First-principles data

According to r²SCAN, an O atom (bonded to 1 In, 1 Ga and 1 Zn; 3.36 Å from the defect) at interstitial H (charge +1; as a hydroxyl; nearest metals Ga at 2.4 Å, Ga at 2.5 Å, Ga at 2.5 Å, Ga at 2.6 Å and Zn at 2.8 Å) in underdense amorphous InGaZnO4 of density 5.24 g/cm³ (remark: not checked against measurements; a learned potential made the glass; without the cell's charged background, about 0.2 eV higher per unit of positive charge; with the core hole its sign may differ) has an initial-state O 1s core-level shift (CLS) from the mean O binding energy in the defect-free film of -0.01 eV and a ΔE_B(O 1s, initial state) with respect to the same site in the defect-free cell of 0.50 eV.